Computed values

crystal & space group & method & result \\
\hline
monoclinic Ru2Cl3F5 & C2, No. 5 & r2SCAN+rVV10 & calculated energy gap 0.00 eV \\
FeSi-type TcSi & - & r2SCAN & net spin moment 0.00 μB per atom \\